Simulation summary

* TaVC (Cm, no. 8): PBEsol+DMFT maximum dynamically screened moment of a d shell in the paramagnetic state 0.118 μB, largest unscreened (instantaneous) d-shell local moment 1.793 μB, m*/m_band 1.146
* ferroelectric LiNbO3 (R3c), -1% biaxial strain in the (11-20) plane: PBEsol+DMFT maximum dynamically screened moment of a d shell in the paramagnetic state 0.034 μB, largest unscreened (instantaneous) d-shell local moment 1.360 μB